DFT results

SiI<sub>2</sub>CH<sub>3</sub>(ads) → CH<sub>3</sub>(ads) + SiI<sub>2</sub>(ads) on TiSi(210) (Si termination, cell axes b < c < a) was studied in rev-vdW-DF2 (remark: this method missed its lab check; further bonds break past the saddle), where its activation barrier from the adsorbed reactant equals 1.80 eV.
Within RPBE//rev-vdW-DF2, CH<sub>3</sub>NCH<sub>2</sub>* dissociation to CH<sub>3</sub>NCH* + H* at the (111) surface of molybdenum is found to have an activation barrier from the adsorbed reactant of 0.49 eV and an energy of the transition state relative to the gas-phase reactant of -0.82 eV.
the reaction SiC* → C* + Si* on Co/Si-terminated CoSi(100) was studied in RPBE//rev-vdW-DF2, where its activation barrier from the adsorbed reactant equals 0.90 eV.
SiF<sub>4</sub>(ads) → SiF<sub>3</sub>(ads) + F(ads) on Si-terminated TaSi<sub>2</sub>(10-12) was studied in optB88-vdW//rev-vdW-DF2 (remark: the same calculation in rev-vdW-DF2 missed its lab check), where its activation barrier from the adsorbed reactant equals 0.63 eV and its energy of the transition state relative to the gas-phase reactant equals 0.33 eV.
Within r2SCAN+rVV10//rev-vdW-DF2, the dissociation of MoO(H<sub>2</sub>O)N* into MoON* and H<sub>2</sub>O* on Mo/N-terminated β-Mo<sub>2</sub>N(001) (remark: the same calculation in rev-vdW-DF2 missed its lab check) is found to have an activation barrier from the adsorbed reactant of 0.60 eV.
Within RPBE//rev-vdW-DF2, C<sub>2</sub>H<sub>4</sub>* dissociation to CH<sub>2</sub>CH* + H* at the (10-15) surface of ruthenium is found to have an activation barrier from the adsorbed reactant of 0.54 eV and an energy of the transition state relative to the gas-phase reactant of -0.55 eV.
Within RPBE//rev-vdW-DF2, the dissociation of adsorbed HCl into adsorbed Cl and H on Al/Ni-terminated NiAl(110) is found to have an activation barrier from the adsorbed reactant of 0.31 eV and an energy of the transition state relative to the gas-phase reactant of 0.31 eV.
the reaction CCHCHCHC* → CHCHCHC* + C* on Rh(111) precovered with 6.0 O per nm² (1.01 nm² cell) was studied in r2SCAN+rVV10//rev-vdW-DF2 (remark: the same calculation in rev-vdW-DF2 missed its lab check on clean surfaces' barriers; the slab's lower magnetic state isn't used), where its activation barrier from the adsorbed reactant equals 1.58 eV, its reverse activation barrier from the separately adsorbed products equals 0.74 eV and its energy of the transition state less that on the clean surface, both relative to the gas equals 0.95 eV.